{"compound": "Ag2Mn2TiSe6", "space_group": "#162", "method": "r²SCAN", "lattice parameter along the a axis [angstrom]": 6.455, "c lattice constant [angstrom]": 6.499, "mass per unit volume [g/cm^3]": 5.999, "average nearest-neighbor distance [angstrom]": 2.621, "avg. distance from Ag to its 6 NNs [angstrom]": 2.815}
{"compound": "CsAsH", "space_group": "C2/m", "system": "S substituting for As, 1 in 12", "method": "r²SCAN", "lattice parameter along the a axis [angstrom]": 12.49, "cell length b [angstrom]": 5.521, "c lattice constant [angstrom]": 5.300, "avg. dopant–NN distance [angstrom]": 1.415, "relative change in mean atomic volume [%]": 2.819}